DFT results

Q: What does r2SCAN give for CsCu3S2 in P-3m1?
A: The high-frequency dielectric constant ε∞ (r2SCAN) is 4.78.